Calculated properties

r²SCAN+rVV10 run on TaTe4Ti (P-3m1, trigonal) finished: volume per atom = 27 A^3/atom
r2SCAN meta-GGA run on Sc3TaN4 (Pm-3m) finished: volume per atom = 11 A^3/atom